Simulation summary

Crystal; Space group; Functional; Atomic volume [Å³/atom]
TiW7; Im-3m; DFT-r2SCAN; 16
Te₄VZr; No. 139; r²SCAN+rVV10; 27